Relaxed structures from a DFT study of N on Si's site at the Si core of the Frank partial of vacancy type in SiC (P63mc)

They can include metastable forms and reference structures, such as a clean host or a free molecule. Learned potentials proposed many of the starting structures, and made any amorphous part.

The defect in the perfect supercell (C384NSi383, charge +1), relaxed in r2SCAN:
768
Lattice="15.992 -20.1532 0 15.992 20.1532 0 0 0 12.3107" pbc="T T T"
C 15.992 -18.468 0
Si 17.775 -17.683 0
C 17.75 -15.781 0
Si 15.993 -15.127 0
C 10.663 -13.231 0
C 15.992 -13.242 0
C 21.323 -13.229 0
Si 14.216 -12.604 0
Si 19.546 -12.602 0
C 8.885 -10.703 0
C 14.216 -10.71 0
C 19.545 -10.708 0
Si 10.662 -10.081 0
Si 15.992 -10.083 0
Si 21.323 -10.08 0
C 10.661 -8.192 0
C 15.992 -8.194 0
C 21.323 -8.191 0
Si 7.107 -7.557 0
Si 12.438 -7.56 0
Si 17.769 -7.561 0
Si 23.1 -7.559 0
C 7.104 -5.662 0
C 12.437 -5.666 0
C 17.769 -5.666 0
C 23.101 -5.664 0
Si 5.328 -5.038 0
Si 10.66 -5.041 0
Si 15.992 -5.042 0
Si 21.323 -5.041 0
Si 26.654 -5.04 0
C 10.659 -3.152 0
C 15.992 -3.153 0
C 21.325 -3.152 0
C 5.326 -3.147 0
C 26.66 -3.15 0
Si 3.555 -2.514 0
Si 8.883 -2.52 0
Si 14.214 -2.521 0
Si 19.547 -2.521 0
Si 24.881 -2.52 0
C 3.559 -0.62 -0.001
C 8.88 -0.625 0
C 14.214 -0.626 0
C 19.549 -0.626 0
C 24.891 -0.625 0
C 30.409 -0.558 -0.001
N -0.001 0.002 0
Si 5.338 0.003 0
Si 10.66 -0.002 0
Si 15.992 -0.002 0
Si 21.326 -0.002 0
Si 26.666 0.002 0
C 5.331 1.888 0
C 10.659 1.887 0
C 15.992 1.887 0
C 21.325 1.887 0
C 26.657 1.887 0
Si 7.111 2.521 0
Si 12.438 2.518 0
Si 17.769 2.518 0
Si 23.1 2.519 0
Si 28.427 2.518 0
C 7.107 4.413 0
C 12.438 4.413 0
C 17.769 4.413 0
C 23.101 4.413 0
C 28.429 4.406 0
Si 5.332 5.038 0
Si 10.662 5.037 0
Si 15.992 5.037 0
Si 21.322 5.037 0
Si 26.651 5.036 0
C 10.661 6.926 0
C 15.992 6.927 0
C 21.323 6.926 0
Si 8.885 7.557 0
Si 14.215 7.557 0
Si 19.546 7.557 0
Si 24.877 7.556 0
C 8.885 9.452 0
C 14.215 9.453 0
C 19.546 9.453 0
Si 10.662 10.076 0
Si 15.992 10.075 0
Si 21.322 10.077 0
C 10.663 11.967 0
C 15.992 11.967 0
C 21.32 11.968 0
Si 12.44 12.597 0
Si 17.77 12.592 0
C 12.442 14.496 0
C 17.769 14.49 0
Si 15.993 15.092 -0.001
C 15.993 16.979 -0.001
Si 14.259 17.643 0
C 0.79 -0.559 1.369
Si 15.101 -17.683 1.544
C 15.114 -15.781 1.523
Si 13.33 -15.13 1.535
Si 18.654 -15.13 1.538
C 13.332 -13.241 1.538
C 18.654 -13.241 1.535
Si 11.552 -12.602 1.539
Si 16.88 -12.604 1.538
C 11.552 -10.707 1.539
C 16.88 -10.71 1.538
C 22.212 -10.703 1.539
Si 7.996 -10.078 1.539
Si 13.327 -10.082 1.539
Si 18.657 -10.082 1.538
C 7.995 -8.189 1.538
C 13.327 -8.193 1.539
C 18.657 -8.193 1.539
C 23.989 -8.189 1.539
Si 9.773 -7.559 1.538
Si 15.104 -7.561 1.539
Si 20.434 -7.56 1.539
Si 25.766 -7.557 1.539
C 9.771 -5.664 1.538
C 15.103 -5.666 1.539
C 20.435 -5.665 1.539
C 25.768 -5.661 1.538
Si 7.994 -5.04 1.539
Si 13.326 -5.041 1.539
Si 18.657 -5.041 1.539
Si 23.989 -5.04 1.538
C 7.992 -3.15 1.538
C 13.325 -3.152 1.539
C 18.659 -3.152 1.539
C 23.993 -3.151 1.538
C 2.649 -3.13 1.532
C 29.334 -3.13 1.529
Si 6.217 -2.519 1.539
Si 11.548 -2.521 1.539
Si 16.881 -2.521 1.539
Si 22.213 -2.521 1.538
Si 27.552 -2.519 1.532
C 6.213 -0.624 1.538
C 11.547 -0.626 1.539
C 16.881 -0.626 1.539
C 22.218 -0.626 1.538
C 27.588 -0.624 1.517
Si 2.647 0.017 1.496
Si 7.995 -0.001 1.54
Si 13.326 -0.002 1.539
Si 18.659 -0.002 1.539
Si 23.995 -0.001 1.537
Si 29.366 0.018 1.544
C 2.668 1.888 1.54
C 7.994 1.887 1.539
C 13.325 1.887 1.539
C 18.658 1.887 1.539
C 23.991 1.887 1.538
C 29.318 1.888 1.541
Si 4.449 2.522 1.538
Si 9.773 2.519 1.539
Si 15.103 2.518 1.539
Si 20.434 2.518 1.539
Si 25.765 2.52 1.539
C 4.44 4.411 1.537
C 9.772 4.413 1.539
C 15.103 4.413 1.539
C 20.435 4.413 1.539
C 25.766 4.412 1.539
Si 7.997 5.038 1.539
Si 13.327 5.037 1.539
Si 18.657 5.037 1.539
Si 23.987 5.037 1.539
C 7.996 6.926 1.539
C 13.327 6.927 1.539
C 18.657 6.926 1.539
C 23.989 6.925 1.539
Si 6.22 7.557 1.539
Si 11.55 7.557 1.539
Si 16.88 7.557 1.539
Si 22.211 7.557 1.539
C 11.55 9.453 1.539
C 16.88 9.453 1.539
C 22.211 9.453 1.538
Si 7.997 10.076 1.539
Si 13.327 10.076 1.539
Si 18.657 10.075 1.539
C 13.327 11.967 1.538
C 18.657 11.966 1.539
Si 15.103 12.593 1.54
Si 20.432 12.598 1.539
C 15.105 14.491 1.539
C 20.428 14.498 1.538
Si 13.332 15.12 1.534
Si 18.651 15.119 1.537
Si 16.86 17.642 1.502
Si 31.956 0.017 3.047
C 15.992 -18.266 3.082
Si 17.771 -17.635 3.081
C 17.77 -15.748 3.079
Si 15.994 -15.13 3.074
C 10.663 -13.229 3.078
C 15.99 -13.242 3.074
C 21.322 -13.229 3.077
Si 14.215 -12.602 3.077
Si 19.545 -12.602 3.076
C 8.885 -10.702 3.077
C 14.215 -10.708 3.077
C 19.545 -10.707 3.076
Si 10.662 -10.08 3.077
Si 15.992 -10.082 3.077
Si 21.323 -10.08 3.077
C 10.661 -8.191 3.077
C 15.992 -8.194 3.077
C 21.323 -8.191 3.078
Si 7.106 -7.557 3.077
Si 12.438 -7.56 3.077
Si 17.769 -7.561 3.078
Si 23.1 -7.559 3.078
C 7.103 -5.661 3.077
C 12.437 -5.665 3.078
C 17.769 -5.666 3.078
C 23.102 -5.663 3.078
Si 5.328 -5.038 3.077
Si 10.66 -5.041 3.078
Si 15.992 -5.042 3.078
Si 21.323 -5.041 3.078
Si 26.656 -5.037 3.075
C 10.658 -3.152 3.078
C 15.992 -3.153 3.078
C 21.326 -3.152 3.077
C 5.32 -3.146 3.075
C 26.663 -3.146 3.073
Si 3.543 -2.519 3.074
Si 8.882 -2.52 3.078
Si 14.214 -2.521 3.078
Si 19.547 -2.521 3.078
Si 24.882 -2.52 3.075
C 3.509 -0.624 3.054
C 8.879 -0.625 3.078
C 14.214 -0.626 3.078
C 19.549 -0.626 3.078
C 24.895 -0.625 3.07
C 30.205 -0.619 3.085
Si 5.313 0 3.066
Si 10.659 -0.002 3.078
Si 15.992 -0.002 3.078
Si 21.326 -0.002 3.077
Si 26.673 0 3.071
C 5.325 1.886 3.076
C 10.659 1.887 3.078
C 15.992 1.887 3.078
C 21.325 1.887 3.077
C 26.659 1.886 3.075
Si 7.107 2.518 3.077
Si 12.438 2.518 3.078
Si 17.769 2.518 3.078
Si 23.1 2.519 3.077
Si 28.428 2.522 3.083
C 7.105 4.412 3.077
C 12.437 4.413 3.078
C 17.769 4.413 3.078
C 23.101 4.413 3.078
C 28.433 4.411 3.077
Si 5.331 5.038 3.078
Si 10.661 5.037 3.078
Si 15.992 5.037 3.078
Si 21.322 5.037 3.078
Si 26.653 5.037 3.077
C 10.661 6.927 3.078
C 15.992 6.927 3.078
C 21.323 6.926 3.078
Si 8.885 7.558 3.078
Si 14.215 7.557 3.078
Si 19.546 7.557 3.078
Si 24.876 7.557 3.077
C 8.885 9.453 3.078
C 14.215 9.454 3.078
C 19.546 9.453 3.078
Si 10.662 10.077 3.078
Si 15.992 10.076 3.078
Si 21.322 10.076 3.077
C 10.664 11.968 3.077
C 15.992 11.967 3.078
C 21.321 11.967 3.077
Si 12.44 12.599 3.076
Si 17.769 12.597 3.077
C 12.443 14.499 3.074
C 17.768 14.496 3.076
Si 15.995 15.12 3.072
C 15.995 17.025 3.063
Si 14.215 17.639 3.08
Si 15.1 -17.633 4.622
C 15.104 -15.744 4.615
Si 13.326 -15.115 4.617
Si 18.659 -15.117 4.618
C 13.327 -13.23 4.617
C 18.656 -13.232 4.616
Si 11.549 -12.597 4.617
Si 16.879 -12.602 4.615
C 11.55 -10.704 4.617
C 16.879 -10.708 4.615
C 22.211 -10.702 4.616
Si 7.996 -10.078 4.616
Si 13.327 -10.08 4.616
Si 18.657 -10.082 4.616
C 7.995 -8.189 4.616
C 13.326 -8.192 4.616
C 18.658 -8.193 4.616
C 23.99 -8.188 4.616
Si 9.772 -7.559 4.616
Si 15.104 -7.561 4.617
Si 20.434 -7.56 4.617
Si 25.766 -7.557 4.616
C 9.77 -5.664 4.616
C 15.103 -5.666 4.617
C 20.436 -5.665 4.617
C 25.769 -5.66 4.615
Si 7.994 -5.04 4.616
Si 13.326 -5.041 4.617
Si 18.658 -5.041 4.617
Si 23.99 -5.039 4.616
C 13.325 -3.152 4.617
C 18.659 -3.152 4.617
C 2.662 -3.149 4.615
C 7.989 -3.15 4.615
C 23.994 -3.149 4.615
C 29.323 -3.146 4.615
Si 6.212 -2.52 4.615
Si 11.547 -2.521 4.617
Si 16.881 -2.521 4.617
Si 22.215 -2.52 4.615
Si 27.544 -2.519 4.616
C 0.884 -0.623 4.585
C 6.198 -0.624 4.61
C 11.546 -0.626 4.617
C 16.882 -0.626 4.617
C 22.22 -0.626 4.614
C 27.547 -0.624 4.616
Si 2.658 0.003 4.611
Si 7.986 -0.001 4.614
Si 13.325 -0.002 4.617
Si 18.66 -0.002 4.617
Si 23.996 -0.001 4.613
Si 29.315 0.004 4.623
C 2.663 1.887 4.616
C 7.991 1.887 4.616
C 13.325 1.887 4.617
C 18.659 1.887 4.617
C 23.992 1.886 4.615
C 29.319 1.888 4.618
Si 4.442 2.52 4.617
Si 9.771 2.518 4.616
Si 15.103 2.518 4.617
Si 20.435 2.518 4.617
Si 25.765 2.518 4.616
C 4.441 4.412 4.616
C 9.771 4.413 4.616
C 15.103 4.413 4.617
C 20.435 4.413 4.617
C 25.767 4.412 4.616
Si 7.996 5.037 4.616
Si 13.326 5.037 4.617
Si 18.657 5.037 4.617
Si 23.988 5.037 4.616
C 7.995 6.926 4.616
C 13.327 6.927 4.617
C 18.658 6.927 4.617
C 23.989 6.925 4.616
Si 6.219 7.557 4.616
Si 11.55 7.558 4.617
Si 16.88 7.557 4.617
Si 22.211 7.557 4.616
C 11.551 9.454 4.617
C 16.88 9.454 4.617
C 22.211 9.453 4.616
Si 7.997 10.076 4.617
Si 13.327 10.078 4.616
Si 18.657 10.076 4.616
C 13.328 11.97 4.616
C 18.657 11.967 4.616
Si 15.105 12.6 4.615
Si 20.434 12.595 4.616
C 15.108 14.501 4.613
C 20.432 14.492 4.616
Si 13.329 15.117 4.615
Si 18.658 15.113 4.617
Si 16.883 17.635 4.61
C 15.993 -18.268 6.155
Si 17.769 -17.632 6.155
C 17.768 -15.742 6.155
Si 15.993 -15.116 6.155
C 10.661 -13.228 6.155
C 15.991 -13.232 6.155
C 21.322 -13.229 6.155
Si 14.214 -12.597 6.155
Si 19.546 -12.598 6.155
C 8.884 -10.702 6.155
C 14.215 -10.705 6.155
C 19.545 -10.705 6.155
Si 10.661 -10.078 6.155
Si 15.992 -10.082 6.155
Si 21.323 -10.079 6.155
C 10.661 -8.19 6.155
C 15.992 -8.194 6.155
C 21.324 -8.19 6.155
Si 7.107 -7.558 6.155
Si 12.438 -7.56 6.155
Si 17.769 -7.561 6.155
Si 23.101 -7.558 6.155
C 7.105 -5.663 6.155
C 12.436 -5.665 6.155
C 17.769 -5.666 6.155
C 23.103 -5.662 6.155
Si 5.329 -5.04 6.155
Si 10.659 -5.04 6.155
Si 15.992 -5.042 6.155
Si 21.324 -5.04 6.155
Si 26.655 -5.038 6.155
C 5.325 -3.15 6.155
C 10.656 -3.151 6.155
C 15.992 -3.153 6.155
C 21.327 -3.151 6.155
C 26.658 -3.149 6.155
Si 3.55 -2.521 6.155
Si 8.879 -2.52 6.155
Si 14.214 -2.521 6.155
Si 19.548 -2.521 6.155
Si 24.879 -2.52 6.155
C 3.539 -0.624 6.155
C 8.871 -0.625 6.155
C 14.214 -0.626 6.155
C 19.551 -0.626 6.155
C 24.882 -0.625 6.155
C 30.208 -0.623 6.155
Si 5.32 0 6.155
Si 10.655 -0.002 6.155
Si 15.992 -0.002 6.155
Si 21.329 -0.002 6.155
Si 26.653 0 6.155
Si 31.978 0.002 6.155
C 5.326 1.887 6.155
C 10.657 1.887 6.155
C 15.992 1.887 6.155
C 21.326 1.887 6.155
C 26.655 1.887 6.155
Si 7.106 2.519 6.155
Si 12.437 2.518 6.155
Si 17.769 2.518 6.155
Si 23.101 2.518 6.155
Si 28.427 2.522 6.155
C 7.106 4.413 6.155
C 12.437 4.413 6.155
C 17.769 4.413 6.155
C 23.102 4.412 6.155
C 28.431 4.413 6.155
Si 5.332 5.038 6.155
Si 10.661 5.037 6.155
Si 15.992 5.037 6.155
Si 21.323 5.037 6.155
Si 26.652 5.038 6.155
C 10.661 6.927 6.155
C 15.992 6.927 6.155
C 21.323 6.926 6.155
Si 8.885 7.557 6.155
Si 14.215 7.558 6.155
Si 19.546 7.557 6.155
Si 24.876 7.557 6.155
C 8.885 9.452 6.155
C 14.215 9.455 6.155
C 19.546 9.453 6.155
Si 10.662 10.077 6.155
Si 15.992 10.077 6.155
Si 21.323 10.076 6.155
C 10.663 11.967 6.155
C 15.992 11.97 6.155
C 21.322 11.965 6.155
Si 12.439 12.598 6.155
Si 17.769 12.596 6.155
C 12.442 14.495 6.155
C 17.769 14.493 6.155
Si 15.995 15.118 6.155
C 15.995 17.012 6.155
Si 14.217 17.635 6.155
Si 15.1 -17.632 7.689
C 15.104 -15.744 7.695
Si 13.326 -15.115 7.694
Si 18.659 -15.117 7.693
C 13.327 -13.23 7.694
C 18.656 -13.232 7.695
Si 11.549 -12.597 7.694
Si 16.879 -12.602 7.696
C 11.55 -10.704 7.694
C 16.879 -10.708 7.695
C 22.211 -10.702 7.694
Si 7.996 -10.078 7.694
Si 13.326 -10.08 7.695
Si 18.657 -10.082 7.695
C 7.995 -8.189 7.695
C 13.327 -8.192 7.695
C 18.658 -8.193 7.695
C 23.99 -8.188 7.694
Si 9.772 -7.559 7.695
Si 15.104 -7.561 7.694
Si 20.434 -7.56 7.694
Si 25.766 -7.557 7.695
C 9.77 -5.664 7.695
C 15.103 -5.666 7.694
C 20.436 -5.665 7.694
C 25.769 -5.66 7.695
Si 7.994 -5.04 7.694
Si 13.326 -5.041 7.694
Si 18.658 -5.041 7.694
Si 23.99 -5.039 7.695
C 13.325 -3.152 7.694
C 18.659 -3.152 7.694
C 2.662 -3.149 7.695
C 7.989 -3.15 7.695
C 23.994 -3.149 7.696
C 29.323 -3.146 7.695
Si 6.212 -2.52 7.695
Si 11.547 -2.521 7.694
Si 16.881 -2.521 7.694
Si 22.215 -2.52 7.695
Si 27.544 -2.519 7.694
C 0.884 -0.623 7.725
C 6.198 -0.624 7.7
C 11.546 -0.626 7.693
C 16.882 -0.626 7.694
C 22.22 -0.626 7.697
C 27.547 -0.624 7.694
Si 2.658 0.003 7.698
Si 7.986 -0.001 7.697
Si 13.325 -0.002 7.694
Si 18.66 -0.002 7.694
Si 23.996 -0.001 7.697
Si 29.315 0.004 7.687
C 2.663 1.887 7.694
C 7.991 1.887 7.694
C 13.325 1.887 7.694
C 18.659 1.887 7.694
C 23.992 1.886 7.695
C 29.319 1.888 7.692
Si 4.442 2.52 7.694
Si 9.771 2.518 7.694
Si 15.103 2.518 7.694
Si 20.435 2.518 7.694
Si 25.765 2.518 7.695
C 4.441 4.412 7.694
C 9.771 4.413 7.694
C 15.103 4.413 7.694
C 20.435 4.413 7.694
C 25.767 4.412 7.695
Si 7.996 5.037 7.694
Si 13.326 5.037 7.694
Si 18.657 5.037 7.694
Si 23.988 5.037 7.695
C 7.995 6.926 7.694
C 13.327 6.927 7.694
C 18.658 6.927 7.694
C 23.989 6.925 7.694
Si 6.219 7.557 7.694
Si 11.55 7.558 7.694
Si 16.88 7.557 7.694
Si 22.211 7.557 7.694
C 11.551 9.454 7.694
C 16.88 9.454 7.694
C 22.211 9.453 7.695
Si 7.997 10.076 7.694
Si 13.327 10.078 7.694
Si 18.657 10.076 7.694
C 13.328 11.97 7.695
C 18.657 11.967 7.694
Si 15.105 12.6 7.695
Si 20.434 12.595 7.694
C 15.108 14.501 7.696
C 20.432 14.492 7.694
Si 13.329 15.117 7.695
Si 18.658 15.113 7.693
Si 16.883 17.634 7.699
C 15.992 -18.266 9.228
Si 17.771 -17.635 9.229
C 17.77 -15.748 9.231
Si 15.994 -15.13 9.236
C 10.663 -13.23 9.233
C 15.99 -13.242 9.237
C 21.322 -13.229 9.234
Si 14.215 -12.602 9.233
Si 19.545 -12.602 9.235
C 8.885 -10.702 9.233
C 14.215 -10.708 9.233
C 19.545 -10.707 9.235
Si 10.662 -10.08 9.233
Si 15.992 -10.082 9.234
Si 21.323 -10.08 9.233
C 10.661 -8.191 9.233
C 15.992 -8.194 9.233
C 21.323 -8.191 9.233
Si 7.106 -7.557 9.233
Si 12.438 -7.56 9.233
Si 17.769 -7.561 9.233
Si 23.1 -7.559 9.233
C 7.103 -5.661 9.234
C 12.437 -5.665 9.233
C 17.769 -5.666 9.233
C 23.102 -5.663 9.233
Si 5.328 -5.038 9.233
Si 10.66 -5.041 9.233
Si 15.992 -5.042 9.233
Si 21.323 -5.041 9.233
Si 26.656 -5.037 9.235
C 10.658 -3.152 9.233
C 15.992 -3.153 9.233
C 21.326 -3.152 9.233
C 5.32 -3.146 9.235
C 26.663 -3.146 9.238
Si 3.543 -2.52 9.236
Si 8.882 -2.52 9.233
Si 14.214 -2.521 9.233
Si 19.547 -2.521 9.233
Si 24.882 -2.52 9.236
C 8.879 -0.625 9.232
C 14.214 -0.626 9.233
C 19.549 -0.626 9.233
C 24.895 -0.625 9.241
C 30.205 -0.62 9.225
Si 5.313 0 9.244
Si 10.659 -0.002 9.232
Si 15.992 -0.002 9.233
Si 21.326 -0.002 9.234
Si 26.673 0 9.24
C 5.325 1.886 9.234
C 10.659 1.887 9.233
C 15.992 1.887 9.233
C 21.325 1.887 9.233
C 26.659 1.886 9.235
Si 7.107 2.518 9.233
Si 12.438 2.518 9.233
Si 17.769 2.518 9.233
Si 23.1 2.519 9.234
Si 28.428 2.522 9.227
C 7.105 4.412 9.234
C 12.437 4.413 9.233
C 17.769 4.413 9.233
C 23.101 4.413 9.233
C 28.433 4.411 9.234
Si 5.331 5.038 9.233
Si 10.661 5.037 9.233
Si 15.992 5.037 9.233
Si 21.322 5.037 9.233
Si 26.653 5.037 9.233
C 10.661 6.927 9.233
C 15.992 6.927 9.233
C 21.323 6.926 9.233
Si 8.885 7.558 9.233
Si 14.215 7.557 9.233
Si 19.546 7.557 9.233
Si 24.876 7.557 9.233
C 8.885 9.453 9.233
C 14.215 9.454 9.233
C 19.546 9.453 9.233
Si 10.662 10.077 9.233
Si 15.992 10.076 9.232
Si 21.322 10.076 9.233
C 10.664 11.967 9.233
C 15.992 11.967 9.232
C 21.321 11.967 9.234
Si 12.44 12.599 9.234
Si 17.769 12.597 9.233
C 12.443 14.499 9.236
C 17.768 14.496 9.234
Si 15.995 15.12 9.238
C 15.996 17.025 9.246
Si 14.215 17.639 9.23
C 3.509 -0.624 9.255
Si 31.956 0.017 9.262
Si 15.101 -17.684 10.766
C 15.114 -15.781 10.788
Si 13.329 -15.13 10.775
Si 18.654 -15.13 10.772
C 13.332 -13.241 10.772
C 18.654 -13.241 10.776
Si 11.552 -12.602 10.772
Si 16.88 -12.604 10.773
C 11.552 -10.707 10.772
C 16.88 -10.71 10.772
C 22.212 -10.703 10.772
Si 7.996 -10.078 10.772
Si 13.327 -10.082 10.772
Si 18.657 -10.082 10.773
C 7.995 -8.189 10.772
C 13.327 -8.193 10.772
C 18.657 -8.193 10.772
C 23.989 -8.189 10.772
Si 9.773 -7.559 10.772
Si 15.104 -7.561 10.772
Si 20.434 -7.56 10.772
Si 25.766 -7.557 10.772
C 9.771 -5.664 10.772
C 15.103 -5.666 10.772
C 20.435 -5.665 10.772
C 25.768 -5.661 10.772
Si 7.994 -5.04 10.772
Si 13.326 -5.041 10.772
Si 18.657 -5.041 10.772
Si 23.989 -5.04 10.772
C 7.992 -3.15 10.772
C 13.325 -3.152 10.772
C 18.659 -3.152 10.772
C 23.993 -3.151 10.773
C 2.649 -3.13 10.777
C 29.334 -3.13 10.781
Si 6.217 -2.519 10.771
Si 11.548 -2.521 10.772
Si 16.881 -2.521 10.772
Si 22.213 -2.521 10.772
Si 27.552 -2.519 10.778
C 6.213 -0.624 10.772
C 11.547 -0.626 10.771
C 16.881 -0.626 10.772
C 22.218 -0.626 10.773
C 27.588 -0.624 10.793
Si 2.647 0.018 10.813
Si 7.995 -0.001 10.771
Si 13.326 -0.002 10.772
Si 18.659 -0.002 10.772
Si 23.995 -0.001 10.774
Si 29.366 0.018 10.766
C 2.667 1.888 10.77
C 7.994 1.887 10.771
C 13.325 1.887 10.772
C 18.658 1.887 10.772
C 23.991 1.887 10.773
C 29.318 1.888 10.769
Si 4.449 2.522 10.773
Si 9.773 2.519 10.771
Si 15.103 2.518 10.772
Si 20.434 2.518 10.772
Si 25.765 2.52 10.772
C 4.44 4.411 10.773
C 9.772 4.413 10.772
C 15.103 4.413 10.772
C 20.435 4.413 10.772
C 25.766 4.412 10.772
Si 7.997 5.038 10.771
Si 13.327 5.037 10.772
Si 18.657 5.037 10.772
Si 23.987 5.037 10.772
C 7.996 6.926 10.772
C 13.327 6.927 10.772
C 18.657 6.926 10.772
C 23.989 6.925 10.772
Si 6.22 7.557 10.772
Si 11.55 7.557 10.772
Si 16.88 7.557 10.772
Si 22.211 7.557 10.772
C 11.55 9.453 10.772
C 16.88 9.453 10.771
C 22.211 9.453 10.772
Si 7.997 10.075 10.772
Si 13.327 10.075 10.772
Si 18.657 10.075 10.771
C 13.327 11.967 10.772
C 18.657 11.966 10.771
Si 15.103 12.593 10.77
Si 20.432 12.598 10.772
C 15.105 14.491 10.771
C 20.428 14.498 10.772
Si 13.332 15.12 10.776
Si 18.651 15.119 10.773
Si 16.86 17.643 10.807
C 0.79 -0.559 10.94
